Calculated properties

formula	case	functional	remark	ΔE_uptake of the ligand [eV]
clean monoclinic ZrO2(-111) surface	reaction Zr(SCH3)* + CH3SH(g) → Zr(SCH3)2* + H* (on O) at a top Zr atom (originally bonded to 6 O), 1.33 nm² cell	rev-vdW-DF2//r2SCAN+rVV10	not checked against measurements; a state may be metastable	-1.13